Calculated properties

formula & case & theory & selenium–carbon distance (centre to ligand) [angstrom] & distance between Se and F [angstrom] & θ_C-Se-F [deg] \\
\hline
gaseous SeEtF⁻ & doublet, anion of: ethylfluoroselenium & ωB97X-D3(BJ) & 1.943 & 2.322 & 81 \\